Calculated properties

According to rVV10, neutral platinum on the zirconium site (site 1 of 3) in monoclinic PtS₄Te₄Zr₃ (space group Pm) (24-atom cell) has a N(E) within ~0.4 eV of EF of 0.255 states/eV per atom.
At the LAK level, an indium substitutional on cadmium in rock-salt CdO (25% In) shows a N(E) within ~0.4 eV of EF of 0.114 states/eV per atom.
According to PBEsol, orthorhombic ordered In₀.₅Ga₀.₅Se₀.₇₅Te₀.₁₂₅S₀.₁₂₅ (space group Amm2) has a N(E) within ~0.4 eV of EF of 0.069 states/eV per atom.
At the PBE level, cubic BaLaMg₄ (space group F4̄3m) shows a N(E) within ~0.4 eV of EF of 0.917 states/eV per atom.
According to r2SCAN, MnNiP (space group P-62m) has a N(E) within ~0.4 eV of EF of 0.559 states/eV per atom, a spin polarization ratio near the Fermi energy of -23.02 % and a max. atomic spin moment ms of 2.799 Bohr magnetons.
At the PBEsol level, the neutral indium vacancy (8-fold site) in rhombohedral In₂Ni₃S₂ (space group R3̄m) (28-atom cell) shows a N(E) within ~0.4 eV of EF of 0.484 states/eV per atom.
According to LDA, the neutral silicon vacancy in rhombohedral ordered Ge₀.₈₇₅Si₀.₁₂₅ (space group R3) (32-atom cell) (remark: doubtful) has a N(E) within ~0.4 eV of EF of 0.221 states/eV per atom.
At the TPSS level, N substituting for C (site 5 of 6) in TaTi2Si3C6 (space group P3m1) (16.7% N) (remark: doubtful) shows a N(E) within ~0.4 eV of EF of 0.182 states/eV per atom.
According to PBEsol, trigonal CN₂ScZr₂ (space group P3m1) has a N(E) within ~0.4 eV of EF of 0.198 states/eV per atom.
At the WC level, tetragonal Ge₅Na (space group P4̄2₁m) shows a N(E) within ~0.4 eV of EF of 0.210 states/eV per atom.
At the PBE level, a neutral hydrogen interstitial defect in cubic Laves phase Co₂Sc (24-atom cell) shows a N(E) within ~0.4 eV of EF of 1.139 states/eV per atom, a spin polarization ratio near the Fermi energy of -48.41 % and a max. atomic spin moment ms of 1.123 Bohr magnetons.
At the BLYP level, rhombohedral AlO₆Ti₃ (space group R3) shows a N(E) within ~0.4 eV of EF of 0.571 states/eV per atom.
According to LDA, triclinic C₄TaWZr₂ (space group P1̄) has a N(E) within ~0.4 eV of EF of 0.316 states/eV per atom.
According to PBEsol, an antimony substitutional on silicon (next to 4 Hf, 2 Si and 3 Ti) in monoclinic ordered Hf₀.₅Ti₀.₅Si (space group P2₁/m) (1 in 16) (remark: doubtful: the average over energy may be far from the value at the Fermi level itself, and can even change the other way) has a N(E) within ~0.4 eV of EF of 0.383 states/eV per atom.
At the PBEsol level, a lithium substitutional on ruthenium in Heusler AlRu₂Ti (1 in 16) (remark: doubtful) shows a N(E) within ~0.4 eV of EF of 0.632 states/eV per atom.
According to r2SCAN, tetragonal ordered Sn₀.₂₅Ge₀.₇₅ (space group P4̄m2) has a N(E) within ~0.4 eV of EF of 0.038 states/eV per atom.
According to PBE, neutral titanium on the zirconium site in tetragonal N₃Ti₂Zr (space group I4/mmm) (30-atom cell) has a N(E) within ~0.4 eV of EF of 0.427 states/eV per atom.
According to LDA, a nickel substitutional on copper in C15 Be₂Cu (1 in 8) has a N(E) within ~0.4 eV of EF of 0.183 states/eV per atom.
According to PBEsol, rhombohedral Cr₂N₅Ti₂Zr (space group R3m) has a N(E) within ~0.4 eV of EF of 0.463 states/eV per atom, a spin polarization ratio near the Fermi energy of 19.74 % and a max. atomic spin moment ms of 1.971 Bohr magnetons.
According to PBE, rock-salt LaSb (space group Fm3̄m) has a N(E) within ~0.4 eV of EF of 0.171 states/eV per atom.
At the RPBE+D3 level, trigonal Al₆As₂N₃P (space group P31m) shows a N(E) within ~0.4 eV of EF of 0.086 states/eV per atom.
At the AM05 level, rhombohedral CGe₃Si₄ (space group R3m) shows a N(E) within ~0.4 eV of EF of 0.075 states/eV per atom.
At the PBE+SOC level, a niobium substitutional on tungsten in tetragonal MoTaW (space group I4mm) (11.1% Nb) shows a N(E) within ~0.4 eV of EF of 0.494 states/eV per atom.
According to vdW-DF-cx, neutral titanium on the vanadium site in orthorhombic Ge₄TiV (space group F222) (36-atom cell) has a N(E) within ~0.4 eV of EF of 0.436 states/eV per atom.
According to PBEsol, a hafnium substitutional on titanium in C54 Si₂Ti (space group Fddd) (1 in 12) has a N(E) within ~0.4 eV of EF of 0.355 states/eV per atom.
According to r²SCAN+rVV10, a neutral W interstitial in Nb2WMoSe8 (space group Pmm2) (24-atom cell) has a N(E) within ~0.4 eV of EF of 0.376 states/eV per atom.
According to r2SCAN, an indium substitutional on silicon in tetragonal GeSiW (space group I4mm) (11.1% In) has a N(E) within ~0.4 eV of EF of 0.214 states/eV per atom.
At the PBEsol level, rhombohedral AsGa₂N (space group R3m) shows a N(E) within ~0.4 eV of EF of 0.146 states/eV per atom.
At the PBE level, trigonal PdPtSi (space group P31m) shows a N(E) within ~0.4 eV of EF of 0.199 states/eV per atom.
According to PBEsol, an oxygen substitutional on nitrogen (next to 4 Hf, 1 Ti and 1 Zr) in orthorhombic ordered Hf₀.₅Zr₀.₂₅Ti₀.₂₅N (space group Cmmm) (12.5% O) has a N(E) within ~0.4 eV of EF of 0.368 states/eV per atom.
According to PBE, orthorhombic CGe₄SiSn₄ (space group Imm2) has a N(E) within ~0.4 eV of EF of 0.151 states/eV per atom.
According to PBE, neutral tin on the molybdenum site in Chevrel-phase Mo₆S₈Sn (30-atom cell) (remark: doubtful: the average over energy may be far from the value at the Fermi level itself, and can even change the other way) has a N(E) within ~0.4 eV of EF of 0.350 states/eV per atom.